First-principles data

stannite CuZn2InS4 [I-42m], +2.4% uniaxial deformation along [110] | DFT (PBEsol) | volume 20.1 Å³/atom
MgCdPb2As4 [I-4] | DFT-LDA | volume 28.1 Å³/atom
Sr2RuGa [R3m], -0.75% isotropic strain within the (0001) plane | hybrid DFT (HSE06) | volume 32.7 Å³/atom
Ag2GaAlSe4 [I-42m] | DFT (r2SCAN) | volume 24.7 Å³/atom
LuAlNb2O8 [Cm] | hybrid DFT (HSE06) | volume 13.3 Å³/atom
TiTaNbAl [F-43m] | SOGGA | volume 16.6 Å³/atom
LiNaZnS2 [C2/c] | DFT (r2SCAN) | volume 21.8 Å³/atom
PbBi2TiO6 [R3] | DFT (r2SCAN) | volume 15.1 Å³/atom